DFT results

With B2GP-PLYP-D3(BJ)//ωB97X-D3(BJ), we obtain for the gas-phase dissociation Et2S2 → CH3CHSSCH2CH3 + H (parent molecule: diethyl disulfide) (remark: not checked against measurements) a bond dissociation energy at 0 K of 3.90 eV. With PBE0-D3(BJ)//ωB97X-D3(BJ), we obtain for the gas-phase dissociation NiFCl → NiCl + F (remark: not checked against measurements) a bond dissociation energy at 0 K of 4.68 eV.